| formula | symmetry | functional | net magnetization [μB per atom] |
|---|---|---|---|
| LiTa3N4 | Pmma | r2SCAN | 0.0 |
| Hf2NbO5N | Cc | HSE06 | 0.0 |
| tetragonal PdSe | P42/m | r2SCAN | 0.0 |
| cubic LiAlC | F-43m | r2SCAN+rVV10 | 0.0 |
| orthorhombic YNiB4 | Cmmm | r2SCAN | 0.0 |
| tetragonal Li2Th3Sb2O4 | I4/mmm | r2SCAN | 0.0 |
| tetragonal CsSrRu4As4 | P4/mmm | r2SCAN+rVV10 | 0.0 |
| monoclinic Rb3AuHg2Pb2 | C2/m | r2SCAN+rVV10 | 0.0 |
| triclinic C7H4NCl | P1 | r2SCAN+D4 | 0.0 |
| orthorhombic Na2CdO2 | Pnc2 | r2SCAN | 0.0 |
| trigonal MnMoI6 | P312 | r2SCAN+U+rVV10 | 0.9 |
| α-Si3N4 | P31c | r2SCAN | 0.0 |
| hexagonal Na3Ca3AlAs4 | P63mc | r2SCAN+rVV10 | 0.0 |
| tetragonal HfSiCl | P4/nmm | r2SCAN+rVV10 | 0.0 |
| orthorhombic Rb2NaPbAs2 | Ibam | r2SCAN | 0.0 |
| orthorhombic FeSnO2F2 | Pmn21 | r2SCAN+U | 0.0 |